Simulation summary

According to DFT (PBEsol), Mo₄FeNiB₄ in C2/m, No. 12 has a ΔH_f of -0.54 eV per atom.
At the DFT (PBEsol) level, TiSi2O6 in C222 (remark: doubtful: it includes the strain energy of another functional's geometry) shows a ΔH_f of -2.83 eV per atom.
At the DFT (r2SCAN) level, BiSbSe4 in Cmcm shows a ΔH_f of -0.08 eV per atom.
According to DFT (PBE), AgInOS in P3m1, No. 156 has a ΔH_f of -0.51 eV per atom.
According to PET-OMat-S (machine-learned potential), Au₂In₂Bi in P3m1, No. 156 has a ΔH_f of -0.12 eV per atom.
At the DFT (LDA) level, Co₂AsSb in Cm, No. 8 (remark: doubtful: it includes the strain energy of another functional's geometry) shows a ΔH_f of -0.26 eV per atom.
According to DFT (PBE), Sn₂HfTiO₆ in Pmm2, No. 25 has a ΔH_f of -2.40 eV per atom.
At the PBE+D3(BJ) level, Sb₂O₃ in P4₂/mcm, No. 132 (remark: doubtful: it includes the strain energy of another functional's geometry) shows a ΔH_f of -1.02 eV per atom. In the lab, Sb4O6 (cubic, Fd-3m) shows a formation enthalpy of -1440 kJ/mol (single crystal, 298 K).
At the rSCAN level, LuCu₄Al₈ in I4/mmm, No. 139 (remark: doubtful: it includes the strain energy of another functional's geometry) shows a ΔH_f of -0.32 eV per atom.
According to DFT (PBE), FePt₂Ge₂ in Cmcm, No. 63 has a ΔH_f of -0.27 eV per atom.
According to PBE+D3(BJ), Re₄S₃Se₂Te₃ in P3m1, No. 156 has a ΔH_f of -0.09 eV per atom.
At the DFT (PBEsol) level, MgCoO2 in P3m1 shows a ΔH_f of -1.58 eV per atom.
According to PBE+U, K₂Ni₃MnF₁₂ in R-3m, No. 166 has a ΔH_f of -2.57 eV per atom.
At the PBE+U level, SrLaNi₃O₇ in Cm, No. 8 shows a ΔH_f of -1.89 eV per atom.
At the DFT (LDA) level, HgCd₇S₆Se₂ in Cm, No. 8 shows a ΔH_f of -0.58 eV per atom.
At the DFT (PBEsol) level, HoPtSb in F-43m shows a ΔH_f of -1.17 eV per atom.